Simulation summary

Calculations on pyridine adsorbed on GaN(0001), with OH on three in four of the top Ga atoms and H2O on the rest (adsorbed without dissociation, 0.95/nm²) with r²SCAN+rVV10 (remark: the slab has an unscreened polarization field; the surface is metastable, as it has a lower form) yield a length of the shortest adsorbate-to-surface N-H bond of 1.15 Å and a min. d(H···O), H-bond with the adsorbed molecule's N-H as the donor of 1.34 Å.